We ran DD-PBE0 on HSE06 geometries on a Zn dopant on a Ga site in wurtzite GaN [P6_3mc] (charge 0, spin 1/2, about Cs symmetry, nucleus: Ga with 4 N at 1.93 to 1.96 Å, 5.0 Å from the atom with the most spin, mean of 2 alike) (remark: the isotropic part lacks core polarization) and found that its Fermi contact term for ⁶⁹Ga is -24.0 MHz and its b(⁶⁹Ga) (axial hf term, A∥ = a + 2b) is 3.23 MHz.